Crystal	Space group	Case	Theory	Remark	Result
Mg2P2Se6	R-3	holes	HSE06 with spin–orbit coupling	-	largest ratio of power factor to scattering time at 300 K 15 ×10¹⁰ W/(m K² s); largest ratio of power factor to scattering time at 600 K 25 ×10¹⁰ W/(m K² s); largest ratio of power factor to scattering time at 900 K 31 ×10¹⁰ W/(m K² s)
BaSiTeO6	P312, trigonal	-	r²SCAN	-	no 1.812; refractive index for light polarized along the c axis 1.717
LaPtAl	Pnma	-	r²SCAN	-	pressure coefficient of the highest-frequency mode 4.4 cm-1/GPa; Grüneisen parameter of the highest-frequency mode 1.61; lowest mode gamma of vibrations at 50 cm-1 or higher 1.1; K0 97 GPa
Co5Al4Si	P4/mmm, tetragonal	-	r²SCAN	-	Co-projected ⟨ωph⟩ 226 cm-1; Al-projected ⟨ωph⟩ 335 cm-1; Si-projected ⟨ωph⟩ 319 cm-1
zinc dicyanamide	Pnma, orthorhombic	carbon 1s core state	HSE06	-	core-electron binding energy (CEBE) measured from the VB top 284.70 eV
Mg3MoN4	C2/m, monoclinic	electrons in the conduction band	HSE06 with spin–orbit coupling	-	Seebeck coefficient S at T = 600 K and doping concentration 1e+18 cm⁻³ -662 μV K⁻¹; Seebeck coefficient S at T = 600 K and doping concentration 1e+19 cm⁻³ -464 μV K⁻¹; Seebeck coefficient S at T = 600 K and doping concentration 1e+20 cm⁻³ -272 μV K⁻¹; Seebeck coefficient S at T = 600 K and doping concentration 1e+21 cm⁻³ -116 μV K⁻¹
potassium cadmium trichloride	Pnma, orthorhombic	holes in the valence band	HSE06 with spin–orbit coupling	-	Seebeck coefficient S at T = 300 K and doping concentration 1e+18 cm⁻³ 728 μV K⁻¹; Seebeck coefficient S at T = 300 K and doping concentration 1e+19 cm⁻³ 530 μV K⁻¹; Seebeck coefficient S at T = 300 K and doping concentration 1e+20 cm⁻³ 334 μV K⁻¹; Seebeck coefficient S at T = 300 K and doping concentration 1e+21 cm⁻³ 147 μV K⁻¹
HoMoO4F	P21/c	at 600 K	r²SCAN	-	frequency ω at which the normalized cumulative κL of 100 nm grains reaches 50% 55 cm-1; frequency ω at which the normalized cumulative κL of 100 nm grains reaches 90% 774 cm-1
SrCuScTe2S	Cmcm, orthorhombic	holes in the valence band	HSE06 with spin–orbit coupling	-	(PF/τ)_max (300 K, abs(S) ≥ 100 μV/K) 4.1 ×10¹⁰ W/(m K² s)
x-dicalcium silicate	-	electrons in the conduction band	r²SCAN with spin–orbit coupling	-	Seebeck coefficient S at T = 600 K and doping concentration 1e+18 cm⁻³ -499 μV K⁻¹; Seebeck coefficient S at T = 600 K and doping concentration 1e+19 cm⁻³ -303 μV K⁻¹; Seebeck coefficient S at T = 600 K and doping concentration 1e+20 cm⁻³ -129 μV K⁻¹
potassium monofluorophosphate	Pnma, orthorhombic	-	r²SCAN	-	vibrational Helmholtz energy A_vib at 50 K 68 meV atom⁻¹; vibrational Helmholtz energy A_vib at 100 K 64 meV atom⁻¹; vibrational Helmholtz energy A_vib at 200 K 48 meV atom⁻¹; vibrational Helmholtz energy A_vib at 298 K 25 meV atom⁻¹; vibrational Helmholtz energy A_vib at 600 K -84 meV atom⁻¹; vibrational Helmholtz energy A_vib at 1000 K -282 meV atom⁻¹
Ag2ZnSiTe4	I-4, tetragonal	electrons in the conduction band	r²SCAN with spin–orbit coupling	The undoped crystal's own electrons and holes change the coefficient by 10 μV/K or more up to 10¹⁸ per cm³ at 900 K, and the second set's often at heavier doping and lower temperature too. Those values hang on the gap, and on giving electrons and holes the same relaxation time. r2SCAN usually makes a gap too narrow. HSE06 gives these bands a gap of 1.38 eV	(PF/τ)_max (300 K, abs(S) ≥ 100 μV/K) 5.2 ×10¹⁰ W/(m K² s)
PtGaTaO6	P4_2nm, tetragonal	-	r²SCAN	-	298 K rms displacement ⟨u_c²⟩^(1/2) of platinum atoms 0.044 angstrom; r.m.s. amplitude of thermal vibration of Pt transverse to the c-axis at T = 298 K 0.047 angstrom; 298 K rms displacement ⟨u_c²⟩^(1/2) of gallium atoms 0.054 angstrom; r.m.s. amplitude of thermal vibration of Ga transverse to the c-axis at T = 298 K 0.066 angstrom; 298 K rms displacement ⟨u_c²⟩^(1/2) of tantalum atoms 0.053 angstrom; r.m.s. amplitude of thermal vibration of Ta transverse to the c-axis at T = 298 K 0.057 angstrom
W2MoSe6	P3m1, trigonal	-	r²SCAN+rVV10	-	minimum molybdenum–selenium bond distance d_min 2.53 angstrom; minimum tungsten–selenium bond distance d_min 2.53 angstrom
Au2SeS	Cm, monoclinic	-	r²SCAN with spin–orbit coupling	The undoped crystal's own electrons and holes change the coefficient by 10 μV/K or more up to 10¹⁸ per cm³ at 300 K, up to 10¹⁹ at 600 K and up to 10²⁰ at 900 K, and the second set's often at heavier doping and lower temperature too. Those values, of which some even have their sign reversed, hang on the gap, and on giving electrons and holes the same relaxation time. r2SCAN usually makes a gap too narrow. HSE06 gives these bands a gap of 0.55 eV	intrinsic S at 300 K -191 μV K⁻¹; intrinsic S at 600 K -119 μV K⁻¹; intrinsic S at 900 K -93 μV K⁻¹
hexagonal sodium bismuthide	P6_3/mmc, hexagonal	holes in the valence band	r²SCAN with spin–orbit coupling	The undoped crystal's own electrons and holes change the coefficient by 10 μV/K or more up to 10¹⁹ per cm³ at 300 K, up to 10²⁰ at 600 K and up to 10²⁰ at 900 K, and the second set's often at heavier doping and lower temperature too. Those values, of which some even have their sign reversed, hang on the gap, and on giving electrons and holes the same relaxation time. r2SCAN can close a real gap. HSE06 gives these bands a gap of 0.02 eV	Seebeck coefficient S at T = 900 K and doping concentration 1e+18 cm⁻³ -54 μV K⁻¹; Seebeck coefficient S at T = 900 K and doping concentration 1e+19 cm⁻³ -21 μV K⁻¹; Seebeck coefficient S at T = 900 K and doping concentration 1e+20 cm⁻³ 174 μV K⁻¹; Seebeck coefficient S at T = 900 K and doping concentration 1e+21 cm⁻³ 114 μV K⁻¹